compound	symmetry	theory	formation energy [eV per atom]	observed
CrPdO2 delafossite	-	PBE+U	-1.7	-
CeN	Fm-3m	r2SCAN+D4	-1.8	formation enthalpy -78.2 kcal/mol, or -1.7 eV/atom (298 K)